{"compound": "bare Mo(110) as against amorphous SiO2 with 4.1 × 10¹⁴ OH/cm²", "system": "initial uptake of dicarbonyl(cyclopentadienyl)cobalt with no inhibitor, precursor at 10 Pa", "method": "transition-state theory on r²SCAN+rVV10 (no better than guessing on published processes)", "remark": "this method missed its lab check on sticking probabilities; first steps on ideal surfaces, not a film's selectivity; one patch of a glass that a learned potential made; the slab has a lower form; this approach missed its lab check on selectivity; uptake on Mo(110) may be too high; uptake on SiO2 may be too low", "log10 of the uptake rate on Mo(110) over that on SiO2 (150 °C)": 17.9, "log10 of the uptake rate on Mo(110) over that on SiO2 (250 °C)": 15.4, "log10 of the uptake rate on Mo(110) over that on SiO2 (350 °C)": 13.6}